Within HSE06, Al substituting for Mg (site 3 of 3) in Mg3ZnF8 (Pmmm) (1 in 9) is found to have a calculated largest E_g near the Fermi energy of 6.968 eV and a calculated ε(lowest unoccupied) − ε(highest occupied) of 0.000 eV.
InGa2PAs2 (Imm2) was studied in HSE06@PBE, where its calculated largest E_g near the Fermi energy equals 1.047 eV and its calculated ε(lowest unoccupied) − ε(highest occupied) equals 1.047 eV.
The point defect Al_Si in Si2N2O (disilicon dinitride oxide) (Cmc21, no. 36) (sublattice concentration 1/12) was studied in MS2, where its calculated largest E_g near the Fermi energy equals 5.286 eV and its calculated ε(lowest unoccupied) − ε(highest occupied) equals 0.000 eV.
Ag substituting for Ti in TiSi2O6 (C2) (1 in 4) was studied in PBEsol, where its calculated largest E_g near the Fermi energy equals 2.538 eV and its calculated ε(lowest unoccupied) − ε(highest occupied) equals 0.000 eV.